formula	space group	method	theoretical band-gap energy [eV]
NaLi3B2F10	C2/m	HISS	10.86